| crystal | symmetry | system | functional | heat of solution of Ag [eV] | heat of solution of Ag at saturation [eV] | change of volume by one atom of Ag [Å³] |
|---|---|---|---|---|---|---|
| NbSi | No. 63 | dilute solid solution of silver | r²SCAN | 1.48 | 1.48 | 6.4 |
| Co7Ni | No. 225 | dilute solid solution of silver | r²SCAN | 1.59 | 1.59 | 6.8 |
| D03-ordered Fe3Co | - | dilute solid solution of silver | r²SCAN | 1.58 | 1.58 | 8.2 |
| Ti2SiC | P63/mmc | dilute Ag solute | r²SCAN | 1.15 | 1.15 | 6.9 |
| Zr2TaC2 | No. 15 | dilute solid solution of silver | r²SCAN | 3.77 | 3.78 | 0.9 |
| HfZr2N3 | P-3m1 | dilute Ag solute | r²SCAN | 1.77 | 1.77 | 3.4 |
| YZr4N6 | No. 63 | dilute solid solution of silver | r²SCAN | 1.86 | 1.86 | 2.4 |
| NbFeSi2 | No. 55 | dilute solid solution of silver | r²SCAN | 1.64 | 1.64 | 8.3 |
| Ta4CN | No. 12 | dilute solid solution of silver | r²SCAN | 2.25 | 2.25 | 2.0 |
| TiTa3C4 | No. 221 | dilute solid solution of silver | r²SCAN | 4.63 | 4.63 | 4.8 |
| TaVB3 | No. 63 | dilute solid solution of silver | r²SCAN | 2.82 | 2.82 | 4.8 |
| Mo5C2 | C2/c | dilute Ag solute | r²SCAN | 2.03 | 2.03 | 2.5 |
| YTa2N4 | No. 63 | dilute solid solution of silver | r²SCAN | 1.87 | 1.87 | 0.8 |
| HfTa2N | No. 129 | dilute solid solution of silver | r²SCAN | 1.13 | 1.13 | -2.1 |
| PtSi2 | Pnnm | dilute Ag solute | r²SCAN | 1.19 | 1.19 | 4.0 |